Simulation summary

At the DFT (r2SCAN) level, Cu₂ScMg (space group Fm3̄m) shows a volume per atom of 16.0 Å3/atom.